Computed values

crystal  system  theory  remark  mean bond length of fluorine with 3 cation neighbours on the face of lower vacuum level E_vac [angstrom]  ⟨q_Bader⟩ of F bound to 3 cations at the lower-E_vac surface [e]  mean bond length of oxygen with 3 cation neighbours on the face of lower vacuum level E_vac [angstrom]  ⟨q_Bader⟩ of O bound to 3 cations at the lower-E_vac surface [e]  mean bond length of oxygen with 4 cation neighbours on the face of lower vacuum level E_vac [angstrom]  ⟨q_Bader⟩ of O bound to 4 cations at the lower-E_vac surface [e]
a free-standing (0001) film of 4 cation layers cut from hexagonal (P-3m1) La2O3  indexed on a 3.9 × 3.9 × 6.1 Å cell, 2×2 cell, with 1 × (O replaced by 2 F) on each face per 53 Å² cell  r²SCAN+rVV10  not checked against measurements; it may have no barrier to the lower form; only metastable  2.56  -0.83  2.29  -1.33  2.40  -1.36